DFT results

Within DFT-PBEsol, monoclinic NaLi3Cl2I2 (space group C2, #5) is found to have a theoretical VBM–CBM gap of 4.0 eV.